Simulation summary

1. lead bromide iodide (P3m1): rev-vdW-DF2 density 5.91 g/cm³, energy above competing phases 13 meV/atom
2. barium disulfide (I4/mcm), gap: HSE06, wavelength: 589, thickness: 500: r2SCAN with independent particles and HSE06's gap, at 589 nm refractive index at 589 nm, if that lies below the direct gap 2.32, birefringence at 589 nm, if that lies below the direct gap 0.195
3. BaAgP (barium silver phosphide) (P6_3/mmc): HSE calculated band gap 0.7 eV
4. calcium triphosphide (P-1): r2SCAN+rVV10 density 2.76 g/cm³, energy above competing phases -34 meV/atom, cohesive energy 3.98 eV/atom